Task: estimate the r2SCAN result for an O atom (bonded to 1 In, 1 Ga and 2 Zn; 2.92 Å from the defect) at an O vacancy holding one H (charge -1; as H on metal; the missing O was bonded to 1 Ga and 3 Zn; nearest metals Ga at 1.8 Å, Zn at 2.0 Å, Zn at 2.0 Å, Zn at 2.6 Å and In at 3.3 Å) in a-InGaZnO (In:Ga:Zn = 1:3:6) (remark: such values missed their lab check; a learned potential made the glass; it may ionize in a larger cell; metals trap two of the electrons, and in HSE06 such forms are almost never as stable as charge +1; the sign means little, as η is near 1).
Answer: C_Q(¹⁷O) 3.20 MHz and EFG asymmetry parameter η 0.94

Task: estimate the r2SCAN molecular dynamics result for a recoiling Mo atom in MoS2 (2H polytype, bonded to 6 S, 150-atom cell at 0 K, at r2SCAN+rVV10's lattice, kicked along [-1 0.52 0.48 0.11], 36° from pointing at a bonded neighbour, on a line that passes 0.9 Å from the Mo atom 3.0 Å ahead, one trajectory after a recoil of 32.6 eV).
Answer: distance between the recoiling atom and its original site 6.96 fs into the recoil 0.55 Å, distance between the recoiling atom and its original site 9.97 fs into the recoil 0.77 Å, distance between the recoiling atom and its original site 14.95 fs into the recoil 1.10 Å, distance between the recoiling atom and its original site 20.73 fs into the recoil 1.43 Å, distance between the recoiling atom and its original site 31.53 fs into the recoil 1.87 Å and distance between the recoiling atom and its original site 46.99 fs into the recoil 2.20 Å

Q: What does RPBE-D3//r2SCAN+rVV10 give for CoCp2 adsorbed on GaN(0001), with OH on three in four of the top Ga atoms and H2O on the rest (coverage 0.95 per nm², intact) (remark: not checked against measurements; the gap nearly closes, so it's sensitive to the cell and method; the slab has an unscreened polarization field; the surface is metastable, as it has a lower form)?
A: The E_slab+ads − E_slab − E_ads,free is -0.66 eV.

Q: What does optB86b-vdW on r2SCAN geometries give for the point defect Nb_Al in AlV2C (P63/mmc, No. 194) (remark: not checked against measurements)?
A: The heat of solution of niobium (references: bulk Nb and bulk Al) is 0.98 eV.